| compound | symmetry | system | functional | remark | result |
|---|---|---|---|---|---|
| tetragonal ZrSiO$_{4}$ | I4$_{1}$/amd, #141 | vacancy on the O sublattice, charge +1, spin 1/2, about Cs symmetry, nucleus: O with 1 Si at 1.61 Å and 2 Zr at 2.15 to 2.30 Å, 1.61 Å from the atom with the most spin, mean of 2 alike | HSE06 hybrid DFT | this charge is never the stable one | principal component of A(¹⁷O) with the smallest absolute value -20.0 MHz; intermediate-magnitude principal value of the ¹⁷O hyperfine tensor -20.5 MHz; largest-magnitude principal value of the ¹⁷O hyperfine tensor -47.4 MHz; core contribution to the ¹⁷O Fermi contact term 6.94 MHz |
| ferroelectric LiTaO3 | R3c | Sn on Ta's site | r2SCAN meta-GGA | this charge state isn't settled | tin Bader net charge at a total defect charge of +3 2.58 e |
| protolytic elimination of HCl from Al(CH$_{3}$)$_{2}$Cl + HBr to form Al(CH$_{3}$)$_{2}$Br in the gas phase | - | - | ωB97X-D3(BJ) | - | ΔS$_{r}$(T = 298 K, P = 1 bar) -1.4 J/(mol K); zero-point energy correction to the reaction enthalpy 1.0 kJ mol⁻¹ |
| wurtzite GaN | P6$_{3}$mc, #186 | B at the Ga position complexed with Fe at the Ga position, charge -1, spin 2, about C1 symmetry, nucleus: Ga with 4 N at 1.90 to 2.01 Å, 3.09 Å from the atom with the most spin | HSE06 hybrid DFT | the isotropic part lacks core polarization | ⁶⁹Ga isotropic hyperfine coupling 6.74 MHz; ⁶⁹Ga anisotropic hyperfine parameter b (A∥ = a + 2b) 0.54 MHz |
| 4H-SiC(0001), with one OH on each top Si atom | - | reaction O-H* + Si2Cl6 → O-Si(SiCl3)Cl2* + HCl (first ligand exchange; SiCl3 = trichlorosilyl), simulation cell of area 0.98 nm² | transition-state theory on r2SCAN+rVV10 | this method missed its lab check on barriers; on the hexagonally stacked one of this polytype's two terraces | log10 of the first-order rate constant in s⁻¹ for barrier crossing from the adsorbed state at 300 °C -4.0; log10 of the first-order rate constant in s⁻¹ for barrier crossing from the adsorbed state at 400 °C -1.7 |
| a-InGaO (In:Ga = 2:1) | - | O atom (bonded to 1 In and 2 Ga; to 2 In and 2 Ga without the defect; 2.68 Å from the defect) at an O vacancy holding one H (charge +1; as H on metal; the missing O was bonded to 2 In and 2 Ga; nearest metals Ga at 1.8 Å, In at 2.2 Å, Ga at 2.3 Å, In at 2.4 Å and Ga at 3.4 Å) | LAK on r2SCAN geometries | such values missed their lab check; a learned potential made the glass; the structure isn't a minimum in HSE06 | C_Q (e²qQ/h) of ¹⁷O 4.62 MHz |
| amorphous Al2O3 between Mo(110) electrodes with 6.2 more O per nm² | - | O atom (bonded to 3 Al at 1.74 to 1.93 Å; 2.8 Å from the defect's centre; 3.1 Å into the amorphous Al2O3 from the electrode's outer plane) at H on O's site (1.0 Å outside the electrode's outer plane) in a stack | r2SCAN ΔSCF | atoms' shifts narrowly missed their lab check; one small model of the interface; the stack has a lower, rebuilt form | O 1s binding energy shift with respect to the same atom without the defect 0.04 eV |
| reaction HCOOH* → HCO* + OH* on Rh(211) precovered with 1.7 hfac per nm² | - | 1.78 nm² cell, hfac: hexafluoroacetylacetonate | harmonic transition-state theory on optB88-vdW//rev-vdW-DF2 | the same calculation in rev-vdW-DF2 missed its lab check on clean surfaces' barriers; the layer has a lower arrangement that the search missed; the search may have missed a lower arrangement of the layer; any barrier to entering the layer is left out | log10 of the reactive sticking coefficient at 300 °C, neglecting site blocking by the layer -0.6 |
| gaseous TiCl2Br | - | name: bromodichlorotitanium | binary-encounter-Bethe (BEB) theory on Hartree-Fock orbitals with an ωB97M-V threshold | not checked against measurements; its ionization threshold is unsure | Maxwellian electron-impact ionization rate coefficient at T$_{e}$ = 2 eV 2.3e-16 m³/s; Maxwellian electron-impact ionization rate coefficient at T$_{e}$ = 3 eV 2.3e-15 m³/s; Maxwellian electron-impact ionization rate coefficient at T$_{e}$ = 5 eV 1.7e-14 m³/s |
| bixbyite In$_{2}$O$_{3}$ | - | Mg at the In position complexed with Zn at the In position, charge -1, spin 1/2, on the In site with 6 O at a mean 2.18 Å and the In site with 6 O at a mean 2.19 Å, about C1 symmetry, nucleus: O with 4 In at 2.15 to 2.25 Å, 2.71 Å from the atom with the most spin | r2SCAN on HSE06 geometries | this charge is never the stable one | C$_{Q}$(¹⁷O) -0.93 MHz; integrated spin magnetization in the atom's Voronoi volume 0.070 electrons |
| one Sb atom on free-standing monolayer 1T-ZrS2 with two S vacancies, one in each face and as close as they can be | - | - | rev-vdW-DF2 on r2SCAN+rVV10 geometries | the same calculation in r2SCAN+rVV10 missed its lab check; may not be converged; the empty opening is metastable | transition-state energy for passing through the sheet, relative to an adatom on the pristine sheet -1.47 eV |
| rhombohedral YOF | R-3m, #166 | Au interstitial defect | G0W0 from r2SCAN + r2SCAN relaxation energies | a lower state may be missing; spin-orbit coupling matters here, and is left out; less sure for a partly filled d or f shell; an unsure finite-size correction; the host's gap may be too narrow; not converged with the cell's size; not checked against measurements | (3+/+) defect level above the top of the valence band 1.44 eV |
| Ru2Al3 | I4/mmm | Br trapped at a vacancy of Al, the lowest of the inequivalent Al sites, Br next to 5 Ru and 5 Al, including the vacancy's formation, Br taken from Br2 gas, removed Al referred to the pure element | PBEsol on rescaled r2SCAN geometries | not checked against measurements | solution energy without ZPE correction 2.72 eV; dissolution energy with r2SCAN zero-point correction 2.75 eV |
| Ir(111), with a quarter layer of O in fcc hollows (2×2) | - | Ti atom (bonded to 4 O, and to O of the surface) of intact adsorbed Ti(OMe)4, coverage 0.98 per nm² | RPBE ΔSCF on r2SCAN+rVV10 geometries | not checked against measurements; a bond of the surface opens; less sure for a transition metal in a compound | core-level Ti 2p3/2 binding-energy shift (relative to Ti bonded to 4 O in gaseous Ti(OMe)4, after adding the adsorbate-free surface's work function) -1.18 eV |
| amorphous Ga-Zn oxide (Ga:Zn = 2:1) | - | O atom (bonded to 3 Ga; 3.08 Å from the defect) at interstitial H (charge -1; as H on metal; nearest metals Ga at 1.6 Å, Zn at 1.9 Å, Ga at 3.0 Å, Ga at 3.3 Å and Ga at 3.6 Å) | LAK on r2SCAN geometries | such values missed their lab check; a learned potential made the glass; usually not the lowest form at this charge; includes a lasting rearrangement of the glass | C_Q (e²qQ/h) of ¹⁷O 6.45 MHz |
| amorphous In-Ga oxide (In:Ga = 1:2) | - | O atom (bonded to 1 In and 2 Ga at 1.84 to 2.17 Å), defect-free, quenched sample 6 | LAK on r2SCAN geometries | such values missed their lab check; a learned potential made the glass | C_Q (e²qQ/h) of ¹⁷O -5.22 MHz |
| Si-O bond cleavage in Si((CH$_{2}$)$_{3}$NH$_{2}$)(OH)$_{2}$-OSiH$_{3}$ by H$_{3}$PO$_{4}$ in aqueous solution (low-k film or silane monolayer cluster model) | - | associative pathway, 3 additional explicit waters, etchant concentration 1 mol/L | ωB97M-V/C-PCM//B3LYP-D4 | this method missed its lab check; in ωB97M-V/SMD it lies below a neighboring minimum, so is no barrier from that side | first transition-state free energy referenced to the reactants at infinite separation (silicon–oxygen bond formation, 25 °C) 7.5 kJ mol⁻¹ |
| bare TiN(100) | - | ordered monolayer of the thiol C12H23F3S (R-SH → RS* + ½ H2, R = 12,12,12-trifluorododecyl), 4.48 molecules per nm², 2 per cell | BEEF-vdW on rev-vdW-DF2 geometries | not checked against measurements | ΔE$_{rxn}$ per molecule (vs uncoated surface + gas, negative if favourable) -1.64 eV; bare-substrate work function 3.14 eV |
| monoclinic HfO2 | P21/c | Sr on Hf's site next to W on Hf's site, charge +1, spin 1/2, about C1 symmetry, nucleus: Hf with 7 O at 2.01 to 2.49 Å, 2.03 Å from the atom with the most spin | HSE06 hybrid DFT | this charge is never the stable one; the isotropic part lacks core polarization | ¹⁷⁷Hf A-tensor eigenvalue of smallest magnitude -22.1 MHz; hafnium-177 hyperfine interaction tensor eigenvalue with the middle absolute value -22.8 MHz; principal component of A(¹⁷⁷Hf) with the largest absolute value -25.1 MHz |
| Fe on Si's site near the interface of pseudomorphic Si0.75Ge0.25 on Si(001) | - | 2.1 Å inside the Si$_{0.75}$Ge$_{0.25}$ layer from interface no. 1, 4-fold Si coordination | r2SCAN meta-GGA | one site in one model | disproportionation energy U_eff for 2 D^q → D^(q+1) + D^(q−1), q = -1 0.47 eV |
| monoclinic ZrO$_{2}$ | P2$_{1}$/c, #14 | Pb at the Zr position, charge +1, spin 1/2, about C1 symmetry, nucleus: Zr with 7 O at 2.08 to 2.23 Å, 2.08 Å from the atom with the most spin | r2SCAN on HSE06 geometries | the isotropic part is numerically unsure by about 3 MHz; the isotropic part lacks core polarization; in a test radical the isotropic part was over 25% off the all-electron value | ⁹¹Zr Fermi contact term A$_{iso}$ 11.2 MHz |
| cleavage of the Ti–O bond of the titanium silicate cluster model Ti(OH)$_{3}$-OSi(OH)$_{3}$ by HF$_{2}$⁻ in water | - | 3 additional explicit water molecules, 1 M etchant, pathway in which the metal first binds the incoming group | ωB97M-V/SMD//B3LYP-D4 | this method missed its lab check; the change with temperature is unreliable; the metal has fewer neighbors than in many solids, so may react far more easily than its film; the metal may hold too few waters; ωB97M-V's barriers on metals are below measured ones; forms with a further bridge, which can be much lower, were left out | ΔG‡ at 80 °C (maximum rise in G from the reactants or any prior minimum) 35.7 kJ mol⁻¹; base-10 logarithm of the per-bond Eyring rate in s⁻¹ at 80 °C and an etchant concentration of 1 mol L⁻¹ 7.6 |
| amorphous Ga-Zn oxide (Ga:Zn = 1:2) | - | Zn atom (bonded to 4 O; 2.44 Å from the defect) at interstitial H (charge -1; as a hydroxyl; nearest metals Zn at 2.4 Å, Ga at 2.6 Å, Zn at 2.6 Å, Ga at 2.6 Å and Zn at 3.0 Å) | HSE06 on r2SCAN geometries | such values missed their lab check; a learned potential made the glass; metals trap two of the electrons, and in HSE06 such forms are almost never as stable as charge +1 | zinc-67 quadrupolar coupling C_Q 24.1 MHz |
| S diffusing along the (11-24)[1-100] STGB of hcp Ru | - | - | RPBE | the same calculation in r2SCAN missed its lab check | migration barrier of the S_Ru–V_Ru complex in the [1-100] direction 2.07 eV; S interstitial(cy) migration barrier along [1-100] 1.89 eV; S interstitial(cy) migration barrier along [22-4-3] 1.83 eV |
| amorphous In-Ga-Zn-O (In:Ga:Zn = 2:1:3) | - | In atom (bonded to 6 O; 3.17 Å from the defect) at interstitial H (charge +1; as a hydroxyl; nearest metals Ga at 2.4 Å, In at 2.5 Å, Zn at 2.6 Å, Zn at 2.7 Å and In at 3.2 Å) | LAK on r2SCAN geometries | such values missed their lab check, which had only other elements; a learned potential made the glass; includes a lasting rearrangement of the glass | ¹¹⁵In quadrupole coupling C_Q (eQV_zz/h) -200 MHz |
| amorphous SiO$_{2}$ surface carrying 4.1 × 10¹⁴ OH/cm² | - | band of the Si-O stretch of OH bonded to Si (the higher in wavenumber of 2 such; 2 modes per cell) at the reacting site before the step O-H* + O-Hf(C5H5)(NMe2)2* → (O)2Hf(C5H5)(NMe2)* + HNMe2 (earlier: HfCp(NMe2)3 binds at O-H and loses NMe2 as HNMe2), simulation cell of 1.5 nm² | DFT (PBEsol) | such values missed their lab check in r2SCAN+rVV10; one small patch, and a learned potential made the glass | ω$_{harm}$ (intensity-weighted mean) 989 cm⁻¹ |
| RuAl (CsCl-type) Σ7(321)[-111] STGB with Mn substituted for Al | - | areal solute density 3.0 atoms/nm² | r2SCAN + Landauer transport | this method missed its lab check on pure metals' clean boundaries; the solute hardly binds there; the solute's site lies off the boundary plane; what a magnetic solute adds depends strongly on the functional; may not be converged | RA_↑ 3.00 fΩ m²; spin-resolved specific resistance (spin down) 3.24 fΩ m² |
| (Sr, Ti)-codoped w-GaN with Sr on 25% and Ti on 25% of cation sites | - | no applied stress, one SQS realization with cell contents Ga$_{24}$Sr$_{12}$Ti$_{12}$N$_{48}$ | r2SCAN+rVV10 | - | CN_eff(N) 3.0; average first-shell bond length of N 1.954 Å |
| wurtzite-phase Zn$_{0.67}$Mg$_{0.33}$O(0001) layer between two tungsten (110) contacts held at the same potential | - | film 8 cation planes thick with zigzag-chain ordering of the minority cation, bcc W electrode strained to the film's in-plane lattice, monodomain | HSE06 band edges on the r2SCAN+rVV10 line-up | this method missed its lab check; the electrode is strained by up to 5.7%; an interface reacted; carriers spilled into the film in r2SCAN+rVV10, so barriers and fields reflect a pinned band edge, not the interface | Schottky barrier for electrons Φ$_{Bn}$ (P away from the contact) -0.31 eV; n-type Schottky barrier with polarisation pointing towards the interface 0.39 eV; E$_{F}$ − E$_{V}$ at the interface that the polarisation points away from 3.75 eV; hole Schottky barrier height with polarization pointing toward the interface 3.05 eV |
| SiHCl$_{3}$* dissociation to SiHCl$_{2}$* + Cl* on the (10-12) face of Si-terminated TaSi$_{2}$ carrying 3.9 N(CH$_{3}$)$_{2}$ per nm² | - | A = 1.53 nm² | r2SCAN+rVV10//rev-vdW-DF2 | the same calculation in rev-vdW-DF2 missed its lab check on clean surfaces' barriers; the barrier may be too low, as DFT didn't follow the whole path | activation barrier relative to the adsorbed reactant 1.33 eV; transition-state level on the energy profile, with the gas-phase reactant as zero 0.97 eV |
| Al-doped wurtzite ZnO with Al on 4.17% of cation sites and charge-compensating vacancies on 2.08% of cation sites | - | no applied stress, one quasirandom Zn$_{45}$Al$_{2}$O$_{48}$ supercell, single-domain homogeneous reversal by way of the h-BN-type structure | DFT-LDA | - | ½ΔP on switching, c-axis component 88.2 μC/cm² |
| protolytic elimination of H$_{2}$ from SiHCl$_{3}$ + CH$_{3}$CH$_{2}$OH to form SiCl$_{3}$OCH$_{2}$CH$_{3}$ in the gas phase | - | - | PBE0-D3(BJ)//ωB97X-D3(BJ) | the same calculation in ωB97M-V missed its lab check on activation energies | activation enthalpy at 298 K relative to the separated reactants on the singlet surface 101.1 kJ mol⁻¹ |